We ran ωB97X-D3(BJ) on the reactant complex of the gas-phase oxidative addition Ir(hfac)(CO) + SiH2Cl2 → IrH(SiHCl2)(hfac)(CO) (singlet; hfac: hexafluoroacetylacetonate) and found that its Si–H distance (bond broken in the reaction) is 1.48 Å, its Mayer bond index of the Si-H bond that the reaction cleaves is 0.91, its separation of the iridium and silicon atoms between which the reaction forms a bond is 2.52 Å, its Mayer bond index of the Ir-Si bond that the reaction creates is 0.61, its separation of the iridium and hydrogen atoms between which the reaction forms a bond is 2.84 Å and its Mayer bond index of the Ir-H bond that the reaction creates is 0.03.